First-principles data

4H-silicon carbide, magnesium-for-silicon substitution, at the k site of Si, total magnetic moment 2 μ_B for q = 0 and 1 μ_B for q = -1 / DD-r2SCAN (remark: such values missed their lab check) / emission width at 0 K (hole capture at charge -1): 0.33 eV
monoclinic hafnium oxide, defect pair of an oxygen monovacancy and a fluorine-for-oxygen substitution, 4-fold Hf-coordinated O site (mean distance 2.20 Å) and 3-fold Hf-coordinated O site (mean distance 2.08 Å), total magnetic moment 1 μB for q = +2 and 0 μB for q = +1, metastable configuration for q = +2 / r2SCAN meta-GGA (remark: the pair isn't bound at some charges; such values missed their lab check) / emission width at 0 K (electron capture at charge +2): 0.47 eV
wurtzite gallium nitride, potassium-for-gallium substitution, total magnetic moment 1 μB for q = +1 and 2 μB for q = 0 / HSE06 hybrid DFT (remark: the spin is unsure; may be a broken-symmetry spin state; such values missed their lab check) / emission width at 0 K (electron capture at charge +1): 0.29 eV
alpha-quartz silica (space group P3<sub>2</sub>21), gold interstitial, spin magnetic moments of 1 and 0 μB in charge states 0 and -1, respectively, metastable in charge state -1 / r2SCAN meta-GGA (remark: one charge is never the lowest (negative U); such values missed their lab check) / emission width at 0 K (electron capture at charge 0): 0.64 eV / emission width at 0 K (hole capture at charge -1): 0.60 eV
zinc-blende SiGe (space group F-43m), defect pair of a silicon monovacancy and a boron-for-germanium substitution, alloy with ordered site occupancy, spin-only moment 1 μ_B at charge state 0, 2 μ_B at charge state -1 / r2SCAN meta-GGA (remark: the spin is unsure; such values missed their lab check) / emission width at 0 K (electron capture at charge 0): 0.08 eV / emission width at 0 K (hole capture at charge -1): 0.03 eV
diamond cubic silicon, defect pair of a hydrogen interstitial and gold on a lattice site, total magnetic moment 1 μB for q = +1 and 2 μB for q = 0 / HISS (remark: the spin is unsure; such values missed their lab check) / emission width at 0 K (electron capture at charge +1): 0.12 eV / emission width at 0 K (hole capture at charge 0): 0.11 eV
beta-silicon nitride (space group P6<sub>3</sub>/m), arsenic-for-nitrogen substitution, N site surrounded by 3 Si atoms averaging 1.74 Å away, m<sub>tot</sub>(q = -3) = 1 μB, m<sub>tot</sub>(q = -4) = 0 μB / HISS (remark: it has rearranged away from the named sites; one charge is never the lowest (negative U); an unsure charge correction; such values missed their lab check) / emission width at 0 K (hole capture at charge -4): 0.48 eV
monoclinic zirconia (space group P2<sub>1</sub>/c), sulfur-for-oxygen substitution, O site surrounded by 3 Zr atoms averaging 2.09 Å away, m<sub>tot</sub>(q = +1) = 1 μB, m<sub>tot</sub>(q = 0) = 0 μB / DD-r2SCAN (remark: it has rearranged away from the named sites; one charge is never the lowest (negative U); such values missed their lab check) / emission width at 0 K (electron capture at charge +1): 0.63 eV
carbon (C) (space group Fd-3m), iron on a lattice site, total magnetic moment 1 μB for q = +1 and 0 μB for q = 0 / HISS (remark: such values missed their lab check) / emission width at 0 K (electron capture at charge +1): 0.22 eV / emission width at 0 K (hole capture at charge 0): 0.21 eV
hexagonal La2O3 (space group P-3m1), Zn on La's site, net spin 2 μB at charge +1 and 1 μB at charge 0 / HISS (remark: the same atoms are lower as another defect; such values missed their lab check) / emission width at 0 K (electron capture at charge +1): 0.48 eV
β-Ga2O3 (space group C2/m), Pt on Ga's site, on the Ga site with 6 O neighbours at a mean 2.00 Å, net spin 0 μB at charge +1 and 1 μB at charge 0 / HISS (remark: the host also self-traps holes; such values missed their lab check) / emission width at 0 K (hole capture at charge 0): 0.67 eV
IGZO (InGaZnO<sub>4</sub>) (space group P2/m), zinc monovacancy, ordered cation arrangement, net magnetization 1 μB (q = -1), 0 μB (q = -2) / HISS (remark: one charge is never the lowest (negative U); such values missed their lab check) / emission width at 0 K (electron capture at charge -1): 0.54 eV
2H-MoS2 (space group P63/mmc), vacancy of Mo, net spin 0 μB at charge 0 and 1 μB at charge -1 / HISS (remark: the spin is unsure; may be a broken-symmetry spin state; such values missed their lab check) / emission width at 0 K (electron capture at charge 0): 0.08 eV
alpha-alumina (space group R-3c), sulfur-for-oxygen substitution, total magnetic moment 1 μB for q = +1 and 0 μB for q = 0 / r2SCAN meta-GGA (remark: one charge is never the lowest (negative U); such values missed their lab check) / emission width at 0 K (electron capture at charge +1): 0.73 eV
HZO (HfZrO<sub>4</sub>) (space group Pc), platinum-for-hafnium substitution, spin magnetic moments of 1 and 0 μB in charge states -1 and -2, respectively, metastable in charge state -1 / HISS (remark: the host also self-traps holes; such values missed their lab check) / emission width at 0 K (hole capture at charge -2): 0.50 eV
wurtzite aluminum nitride, calcium-for-aluminum substitution, total magnetic moment 2 μB for q = +1 and 1 μB for q = 0 / HISS (remark: such values missed their lab check) / emission width at 0 K (electron capture at charge +1): 0.57 eV